- Si(001)-(2×1):H surface, cell's unreacted Si-H bonds (14, held in place) around the step BH3(g) + H* → BH2* + H2(g) (at a surface Ge atom next to Ge), computational cell 2.4 nm² in area: PBEsol Born charges (remark: not checked against measurements; the product may have lower forms; rough, from few k-points) summed infrared intensity of their stretches (after the step, field normal to the surface) 166 km/mol